Relaxed structures from a DFT study of the etch step (*Ge)3Ge(CH3) + H2O(g) → (*Ge)2Ge(CH3)(OH) + *GeH (H2O breaking the Ge-Ge back bond) on Ge(111), with one H on each top Ge atom

They can include metastable forms, forms that only their symmetry keeps from distorting, and reference structures, such as a clean host or a free molecule. Many lattices were held, and may come from another functional. Learned potentials proposed many of the starting structures, and made any amorphous part.

A slab (1 C, 54 Ge and 20 H atoms), relaxed in r2SCAN+rVV10 with the first 27 atoms held:
75
Lattice="11.9997 0 0 -5.9999 10.3921 0 0 0 25" pbc="T T F"
H 0 0 6
H 4 0 6
H 8 0 6
H -2 3.464 6
H 2 3.464 6
H 6 3.464 6
H -4 6.928 6
H 0 6.928 6
H 4 6.928 6
Ge 0 0 7.541
Ge 4 0 7.541
Ge 8 0 7.541
Ge -2 3.464 7.541
Ge 2 3.464 7.541
Ge 6 3.464 7.541
Ge -4 6.928 7.541
Ge 0 6.928 7.541
Ge 4 6.928 7.541
Ge 0 2.309 8.358
Ge 4 2.309 8.358
Ge 8 2.309 8.358
Ge -2 5.773 8.358
Ge 2 5.773 8.358
Ge 6 5.773 8.358
Ge -4 9.237 8.358
Ge 0 9.237 8.358
Ge 4 9.237 8.358
Ge -0.002 2.31 10.796
Ge 3.998 2.31 10.796
Ge 7.999 2.311 10.797
Ge -2.002 5.775 10.797
Ge 1.998 5.773 10.795
Ge 5.998 5.774 10.796
Ge -4.002 9.239 10.796
Ge 0 9.238 10.796
Ge 4.001 9.236 10.795
Ge 2 1.156 11.614
Ge 6 1.155 11.615
Ge 10 1.153 11.614
Ge 0 4.619 11.616
Ge 4 4.619 11.614
Ge 7.999 4.62 11.617
Ge -2 8.084 11.614
Ge 2.001 8.082 11.611
Ge 6.002 8.082 11.614
Ge 2.011 8.078 14.049
Ge 2.002 1.157 14.058
Ge 6.002 1.155 14.059
Ge 10 1.154 14.058
Ge 0.003 4.619 14.06
Ge 4.005 4.631 14.054
Ge 8.002 4.622 14.062
Ge -1.997 8.084 14.058
Ge 5.992 8.078 14.054
Ge 4.002 0.001 14.842
Ge -1.997 3.464 14.843
Ge 2.009 3.468 14.84
Ge 6.001 3.466 14.841
Ge -4 6.933 14.841
Ge 0.007 6.931 14.837
Ge -5.997 10.388 14.836
Ge 2.002 10.386 14.839
Ge 4.002 6.929 14.871
H -1.992 3.46 16.394
H 2.01 3.463 16.392
H 6.004 3.462 16.393
H -3.996 6.931 16.393
H 0.009 6.93 16.389
H -5.994 10.389 16.388
H -1.995 10.39 16.393
H 2.005 10.386 16.391
C 4.001 6.932 16.84
H 3.108 6.424 17.209
H 4.888 6.413 17.209
H 4.008 7.96 17.207

A slab (1 C, 54 Ge, 22 H and 1 O atoms), relaxed in r2SCAN+rVV10 with the first 27 atoms held:
78
Lattice="11.9997 0 0 -5.9999 10.3921 0 0 0 25" pbc="T T F"
H 0 0 6
H 4 0 6
H 8 0 6
H -2 3.464 6
H 2 3.464 6
H 6 3.464 6
H -4 6.928 6
H 0 6.928 6
H 4 6.928 6
Ge 0 0 7.541
Ge 4 0 7.541
Ge 8 0 7.541
Ge -2 3.464 7.541
Ge 2 3.464 7.541
Ge 6 3.464 7.541
Ge -4 6.928 7.541
Ge 0 6.928 7.541
Ge 4 6.928 7.541
Ge 0 2.309 8.358
Ge 4 2.309 8.358
Ge 8 2.309 8.358
Ge -2 5.773 8.358
Ge 2 5.773 8.358
Ge 6 5.773 8.358
Ge -4 9.237 8.358
Ge 0 9.237 8.358
Ge 4 9.237 8.358
Ge 0.001 2.309 10.795
Ge 4 2.311 10.799
Ge 8.001 2.31 10.795
Ge -2 5.775 10.795
Ge 2.004 5.772 10.798
Ge 5.997 5.772 10.798
Ge -4 9.234 10.795
Ge 0.003 9.235 10.796
Ge 4.001 9.237 10.795
Ge 2.002 1.15 11.611
Ge 6.002 1.151 11.609
Ge 10.003 1.153 11.615
Ge 0.001 4.619 11.61
Ge 4.001 4.617 11.635
Ge 8.001 4.619 11.612
Ge -1.998 8.083 11.619
Ge 2.003 8.08 11.617
Ge 6.002 8.081 11.616
Ge 6.006 1.149 14.051
Ge 2 1.152 14.052
Ge 10.004 1.152 14.06
Ge 0 4.617 14.05
Ge 4 4.629 14.085
Ge 8.004 4.619 14.055
Ge -1.995 8.08 14.065
Ge 2.015 8.07 14.057
Ge 5.988 8.074 14.055
Ge 4.004 0.001 14.84
Ge -1.996 3.462 14.841
Ge 1.996 3.458 14.839
Ge 6.006 3.458 14.835
Ge 0.01 6.923 14.843
Ge 7.997 6.93 14.838
Ge -5.994 10.383 14.838
Ge 2.005 10.382 14.836
Ge 4.005 6.93 14.896
H 4.006 0.018 16.394
H 1.943 3.438 16.387
H 6.04 3.432 16.389
H -1.993 3.463 16.392
H -3.993 6.924 16.39
H 0.018 6.907 16.394
H -5.985 10.39 16.39
H 2.002 10.388 16.388
C 4.037 6.98 16.862
H 4.992 6.585 17.215
H 3.927 8.014 17.194
H 3.233 6.365 17.27
H 3.753 3.02 17.774
O 3.834 3.849 18.257
H 4.757 3.876 18.526

A slab (1 C, 54 Ge, 22 H and 1 O atoms), relaxed in r2SCAN+rVV10 with the first 27 atoms held:
78
Lattice="11.9997 0 0 -5.9999 10.3921 0 0 0 25" pbc="T T F"
H 0 0 6
H 4 0 6
H 8 0 6
H -2 3.464 6
H 2 3.464 6
H 6 3.464 6
H -4 6.928 6
H 0 6.928 6
H 4 6.928 6
Ge 0 0 7.541
Ge 4 0 7.541
Ge 8 0 7.541
Ge -2 3.464 7.541
Ge 2 3.464 7.541
Ge 6 3.464 7.541
Ge -4 6.928 7.541
Ge 0 6.928 7.541
Ge 4 6.928 7.541
Ge 0 2.309 8.358
Ge 4 2.309 8.358
Ge 8 2.309 8.358
Ge -2 5.773 8.358
Ge 2 5.773 8.358
Ge 6 5.773 8.358
Ge -4 9.237 8.358
Ge 0 9.237 8.358
Ge 4 9.237 8.358
Ge 0 2.311 10.796
Ge 4 2.308 10.796
Ge 7.994 2.307 10.794
Ge -2.005 5.77 10.796
Ge 1.998 5.773 10.795
Ge 5.995 5.773 10.797
Ge -4.004 9.234 10.798
Ge -0.002 9.235 10.794
Ge 4 9.237 10.797
Ge 5.999 1.15 11.616
Ge 2.002 1.153 11.612
Ge 9.999 1.155 11.612
Ge -0.001 4.619 11.614
Ge 3.998 4.616 11.616
Ge 7.996 4.615 11.612
Ge -2.001 8.08 11.613
Ge 2.001 8.082 11.609
Ge 5.997 8.08 11.627
Ge 2.016 8.07 14.047
Ge 2.009 1.157 14.054
Ge 6.002 1.152 14.061
Ge 9.993 1.154 14.054
Ge 0.001 4.615 14.059
Ge 4.004 4.631 14.055
Ge 7.998 4.614 14.053
Ge -1.998 8.075 14.056
Ge 5.993 8.064 14.074
Ge -2 3.462 14.842
Ge 2.008 3.465 14.838
Ge 5.998 3.463 14.84
Ge -3.993 6.918 14.846
Ge 0.01 6.928 14.834
Ge -5.998 10.39 14.815
Ge -1.997 10.384 14.84
Ge 2.001 10.378 14.837
Ge 3.998 6.923 14.892
H -0.007 0.057 16.374
H 2.008 3.456 16.39
H 6.006 3.461 16.391
H 10.002 3.457 16.393
H -3.976 6.902 16.393
H 0.019 6.925 16.386
H -2.001 10.383 16.393
H 2.01 10.383 16.389
C 3.949 6.909 16.857
H 3.103 6.304 17.19
H 3.831 7.928 17.232
H 4.878 6.499 17.257
H 6.394 9.085 17.641
O 6.555 8.381 18.281
H -4.596 8.609 18.672

A slab (1 C, 54 Ge, 22 H and 1 O atoms), relaxed in r2SCAN+rVV10 with the first 27 atoms held:
78
Lattice="11.9997 0 0 -5.9999 10.3921 0 0 0 25" pbc="T T F"
H 0 0 6
H 4 0 6
H 8 0 6
H -2 3.464 6
H 2 3.464 6
H 6 3.464 6
H -4 6.928 6
H 0 6.928 6
H 4 6.928 6
Ge 0 0 7.541
Ge 4 0 7.541
Ge 8 0 7.541
Ge -2 3.464 7.541
Ge 2 3.464 7.541
Ge 6 3.464 7.541
Ge -4 6.928 7.541
Ge 0 6.928 7.541
Ge 4 6.928 7.541
Ge 0 2.309 8.358
Ge 4 2.309 8.358
Ge 8 2.309 8.358
Ge -2 5.773 8.358
Ge 2 5.773 8.358
Ge 6 5.773 8.358
Ge -4 9.237 8.358
Ge 0 9.237 8.358
Ge 4 9.237 8.358
Ge 0.001 2.311 10.797
Ge 3.999 2.309 10.796
Ge 7.998 2.303 10.794
Ge -2.001 5.771 10.795
Ge 1.999 5.774 10.795
Ge 5.999 5.773 10.797
Ge -4.004 9.234 10.798
Ge -0.002 9.238 10.794
Ge 4.001 9.235 10.797
Ge 2.001 1.152 11.614
Ge 5.998 1.153 11.618
Ge 10.002 1.152 11.614
Ge 0.001 4.619 11.618
Ge 4 4.618 11.613
Ge 8 4.611 11.608
Ge -1.999 8.081 11.609
Ge 1.999 8.083 11.611
Ge 5.998 8.079 11.628
Ge 8.001 4.61 14.047
Ge -1.997 8.077 14.049
Ge 2.014 8.071 14.048
Ge 2.007 1.158 14.058
Ge 6.001 1.155 14.065
Ge 9.994 1.15 14.058
Ge 0.001 4.617 14.063
Ge 4.005 4.632 14.052
Ge 5.993 8.062 14.074
Ge 2.01 3.467 14.84
Ge 5.999 3.468 14.842
Ge 10.001 3.458 14.843
Ge -3.989 6.914 14.833
Ge 0.005 6.93 14.837
Ge -5.996 10.386 14.824
Ge -1.998 10.384 14.84
Ge 1.999 10.378 14.84
Ge 3.995 6.922 14.888
H -0.004 0.041 16.383
H 2.011 3.46 16.392
H 6.01 3.482 16.393
H 9.998 3.457 16.394
H -3.961 6.885 16.38
H -0.007 6.937 16.39
H -2.002 10.375 16.393
H 2.006 10.382 16.392
C 3.942 6.913 16.852
H 3.102 6.299 17.186
H 3.81 7.933 17.22
H 4.876 6.519 17.256
H 6.515 9.078 17.651
O 6.675 8.346 18.259
H -4.37 8.346 18.38

A slab (1 C, 54 Ge, 22 H and 1 O atoms), relaxed in r2SCAN+rVV10 with the first 27 atoms held:
78
Lattice="11.9997 0 0 -5.9999 10.3921 0 0 0 25" pbc="T T F"
H 0 0 6
H 4 0 6
H 8 0 6
H -2 3.464 6
H 2 3.464 6
H 6 3.464 6
H -4 6.928 6
H 0 6.928 6
H 4 6.928 6
Ge 0 0 7.541
Ge 4 0 7.541
Ge 8 0 7.541
Ge -2 3.464 7.541
Ge 2 3.464 7.541
Ge 6 3.464 7.541
Ge -4 6.928 7.541
Ge 0 6.928 7.541
Ge 4 6.928 7.541
Ge 0 2.309 8.358
Ge 4 2.309 8.358
Ge 8 2.309 8.358
Ge -2 5.773 8.358
Ge 2 5.773 8.358
Ge 6 5.773 8.358
Ge -4 9.237 8.358
Ge 0 9.237 8.358
Ge 4 9.237 8.358
Ge 0 2.309 10.795
Ge 3.998 2.311 10.799
Ge 7.997 2.307 10.796
Ge -2.001 5.77 10.794
Ge 2.003 5.772 10.798
Ge 5.993 5.769 10.798
Ge -4.001 9.234 10.795
Ge 0 9.233 10.796
Ge 4.002 9.238 10.795
Ge 2 1.151 11.611
Ge 5.998 1.15 11.612
Ge 10 1.154 11.614
Ge 0.001 4.619 11.61
Ge 3.999 4.615 11.639
Ge 7.999 4.617 11.61
Ge -2 8.08 11.614
Ge 2.004 8.081 11.613
Ge 6.001 8.079 11.611
Ge -0.003 4.616 14.049
Ge 5.986 8.073 14.049
Ge 6.001 1.149 14.053
Ge 1.996 1.153 14.053
Ge 9.998 1.152 14.058
Ge 3.995 4.63 14.091
Ge 8.004 4.62 14.052
Ge -1.998 8.08 14.06
Ge 2.012 8.07 14.052
Ge 3.999 0.001 14.839
Ge -1.998 3.462 14.841
Ge 1.99 3.459 14.843
Ge 6.007 3.46 14.83
Ge 0.007 6.925 14.838
Ge 7.994 6.931 14.837
Ge 2 10.381 14.835
Ge 6 10.382 14.835
Ge 4.003 6.934 14.894
H 4.004 0.009 16.393
H 1.939 3.443 16.39
H 6.069 3.433 16.383
H -1.994 3.465 16.391
H 0.01 6.918 16.389
H 7.999 6.922 16.39
H -5.992 10.386 16.387
H 1.999 10.389 16.388
C 4.033 7.001 16.859
H 5.004 6.651 17.216
H 3.883 8.033 17.186
H 3.254 6.359 17.273
H 3.78 2.989 17.967
O 3.906 3.914 18.202
H 4.862 4.012 18.256

A slab (1 C, 54 Ge, 22 H and 1 O atoms), relaxed in r2SCAN+rVV10 with the first 27 atoms held:
78
Lattice="11.9997 0 0 -5.9999 10.3921 0 0 0 25" pbc="T T F"
H 0 0 6
H 4 0 6
H 8 0 6
H -2 3.464 6
H 2 3.464 6
H 6 3.464 6
H -4 6.928 6
H 0 6.928 6
H 4 6.928 6
Ge 0 0 7.541
Ge 4 0 7.541
Ge 8 0 7.541
Ge -2 3.464 7.541
Ge 2 3.464 7.541
Ge 6 3.464 7.541
Ge -4 6.928 7.541
Ge 0 6.928 7.541
Ge 4 6.928 7.541
Ge 0 2.309 8.358
Ge 4 2.309 8.358
Ge 8 2.309 8.358
Ge -2 5.773 8.358
Ge 2 5.773 8.358
Ge 6 5.773 8.358
Ge -4 9.237 8.358
Ge 0 9.237 8.358
Ge 4 9.237 8.358
Ge 3.999 2.233 10.742
Ge -0.003 2.322 10.795
Ge 8.009 2.324 10.794
Ge -1.999 5.787 10.796
Ge 2.013 5.769 10.798
Ge 5.982 5.762 10.797
Ge -4.035 9.207 10.818
Ge 0.037 9.213 10.818
Ge 4.002 9.244 10.816
Ge 3.997 4.521 11.496
Ge 1.991 1.143 11.584
Ge 6.015 1.149 11.583
Ge 10.004 1.167 11.631
Ge 0.003 4.635 11.614
Ge 8 4.637 11.612
Ge -1.996 8.098 11.617
Ge 2.048 8.064 11.702
Ge 5.956 8.057 11.703
Ge 4.004 4.571 13.89
Ge 2.036 1.264 14.009
Ge 5.974 1.263 14.007
H 4.006 6.105 13.962
Ge 10.003 1.214 14.078
Ge 0.002 4.688 14.059
Ge 8.006 4.686 14.056
Ge -1.998 8.149 14.061
Ge 2.005 8.172 14.184
Ge 6 8.174 14.184
Ge 0.074 0.133 14.829
Ge 4.007 0.08 14.818
Ge 7.935 0.131 14.827
Ge -1.995 3.53 14.846
Ge 2.022 3.558 14.815
Ge 5.989 3.557 14.812
Ge -3.984 6.987 14.878
Ge -0.01 6.99 14.879
Ge 4.003 7.654 15.545
O 4.006 6.007 16.325
H 4.01 0.094 16.369
H 0.146 0.208 16.376
H 7.865 0.21 16.374
H -1.994 3.525 16.398
H 2.088 3.523 16.36
H 5.927 3.523 16.357
H -3.925 6.939 16.429
H -0.063 6.942 16.43
H 3.994 9.811 17.006
C 4.003 8.74 17.194
H 3.992 6.11 17.284
H 3.113 8.475 17.772
H 4.902 8.488 17.763

A slab (1 C, 54 Ge, 22 H and 1 O atoms), relaxed in r2SCAN+rVV10 with the first 27 atoms held:
78
Lattice="11.9997 0 0 -5.9999 10.3921 0 0 0 25" pbc="T T F"
H 0 0 6
H 4 0 6
H 8 0 6
H -2 3.464 6
H 2 3.464 6
H 6 3.464 6
H -4 6.928 6
H 0 6.928 6
H 4 6.928 6
Ge 0 0 7.541
Ge 4 0 7.541
Ge 8 0 7.541
Ge -2 3.464 7.541
Ge 2 3.464 7.541
Ge 6 3.464 7.541
Ge -4 6.928 7.541
Ge 0 6.928 7.541
Ge 4 6.928 7.541
Ge 0 2.309 8.358
Ge 4 2.309 8.358
Ge 8 2.309 8.358
Ge -2 5.773 8.358
Ge 2 5.773 8.358
Ge 6 5.773 8.358
Ge -4 9.237 8.358
Ge 0 9.237 8.358
Ge 4 9.237 8.358
Ge 4.002 2.235 10.742
Ge -0.002 2.316 10.794
Ge 8.012 2.32 10.794
Ge -1.997 5.783 10.796
Ge 2.003 5.778 10.798
Ge 5.998 5.774 10.797
Ge -4.031 9.202 10.819
Ge 0.038 9.208 10.819
Ge 4.003 9.241 10.818
Ge 4.001 4.538 11.459
Ge 1.995 1.139 11.576
Ge 6.016 1.146 11.576
Ge 10.006 1.163 11.635
Ge 0.004 4.628 11.616
Ge 8.004 4.631 11.615
Ge -1.994 8.09 11.622
Ge 2.05 8.065 11.719
Ge 5.957 8.061 11.72
Ge 4.009 4.533 13.844
Ge 2.038 1.236 13.998
Ge 5.975 1.24 13.998
Ge 10.007 1.205 14.081
Ge 0.001 4.685 14.061
Ge 8.01 4.684 14.06
H 4.003 6.056 14.062
Ge -1.993 8.13 14.065
Ge 2.024 8.157 14.208
Ge 5.987 8.152 14.209
Ge 0.076 0.119 14.829
Ge 4.009 0.062 14.818
Ge 7.937 0.123 14.828
Ge -1.993 3.52 14.849
Ge 2.017 3.53 14.79
Ge 5.997 3.532 14.794
Ge -3.983 6.982 14.889
Ge -0.002 6.984 14.891
Ge 4.003 7.695 15.639
H 3.872 5.388 16.184
H 2.119 3.523 16.337
H 5.898 3.523 16.34
H 4.011 0.09 16.368
H 0.174 0.223 16.371
H 7.848 0.225 16.371
H -1.991 3.52 16.4
H -3.913 6.925 16.437
H -0.068 6.926 16.438
O 3.987 6.217 16.661
H 4.023 9.948 16.963
C 4.013 8.888 17.198
H 3.121 8.644 17.78
H 4.9 8.629 17.78
